{"compound": "ThLa₃", "space_group": "Pm-3m", "method": "DFT-PBEsol", "ΔE_f [eV/atom]": 0.06}